Computed values

With HSE12, we obtain for Ca2CrNbO6(010) [No. 14] (5.5-Å-thick slab) (remark: not the ground state) an electron affinity (EA) of 1.86 eV.
Calculations on Au substituting for Ag in AgCuFe2O4 [P-6m2] (1 in 4) with DFT-PBEsol (remark: doubtful: it relaxed to a cell whose proportions differ from the given one's by over 8%) yield an energy of substitution of 0.10 eV.
Calculations on Nb2AuC(11-20) [No. 160] (9.4-Å-thick slab) with optPBE-vdW yield a density of electronic states g(E) within roughly 0.2 eV on either side of the Fermi level of 0.636 states/eV per atom.
Calculations on Fe5Ge3 [No. 229] with mBEEF yield a density of electronic states g(E) within roughly 0.4 eV on either side of the Fermi level of 0.779 states/eV per atom, a spin polarisation of the electronic states near the Fermi level of -45.87 % and a maximum spin magnetic moment on a single atom of 2.574 μ_B. Experimentally, Fe5Ge3 (B8_2, P63/mmc) has an ordered moment of 1.3 μB (for Fe, 0 K, 2a site).
Calculations on Nb2TiVS5O3 [Cm] with SevenNet-l3i5 (machine-learned potential) yield a Hill shear modulus of 21.78 GPa, a polycrystalline Young's modulus (Hill) of 54.87 GPa, an ω_max(Γ) of the simulation cell of 767.7 cm-1, a ν (Hill average) of 0.260, a polycrystalline longitudinal elastic wave velocity vl of 4.187 km/s and a polycrystalline transverse sound velocity of 2.386 km/s.
With hybrid DFT (HSE06), we obtain for the (001) surface of Rb2SbF5 [Cmcm] (16.9 Å film) an ionisation energy of 6.50 eV.
Calculations on Y5S6(010) [No. 12] (11.5-Å-thick slab) with r²SCAN+SOC (remark: doubtful: it includes the strain energy of another functional's geometry) yield a surface energy of 1.50 J/m2.
With DFT-PBEsol, we obtain for LaNiGe2(010) [No. 62] (10.5-Å-thick slab) a surface energy of 1.22 J/m2.